Compound  Symmetry  Theory  Remark  Result
Nowotny–Juza LiZnP  -  HSE  -  computed minimum vertical gap between the valence and conduction bands 2.65 eV
YAlN2  Pmc21  HSE  -  computed minimum vertical gap between the valence and conduction bands 3.31 eV
BiCoO$_3$  Pnma, No. 62  HSE  -  computed minimum vertical gap between the valence and conduction bands 1.86 eV
BaYAgSe$_3$  Cmcm, No. 63  HSE  -  computed minimum vertical gap between the valence and conduction bands 2.40 eV; computed E$_g$ (with SOC) 2.00 eV
Cu2ZnSiTe3S  Cm  HSE  -  computed minimum vertical gap between the valence and conduction bands 1.26 eV; computed E$_g$ (with SOC) 1.01 eV
SrLaMnTaO6  P21  HSE  -  computed minimum vertical gap between the valence and conduction bands 4.01 eV
SmBiO$_4$  C2/c, No. 15  HSE  4f levels left out  computed minimum vertical gap between the valence and conduction bands 2.34 eV; computed E$_g$ (with SOC) 2.27 eV
HfSe$_2$I$_2$  C2/m, No. 12  HSE06+D3  -  computed minimum vertical gap between the valence and conduction bands 1.96 eV; computed E$_g$ (with SOC) 1.70 eV; theoretical density 6.52 g cm⁻³; formation energy ΔE$_{cp}$ relative to the most competing phases 13 meV/atom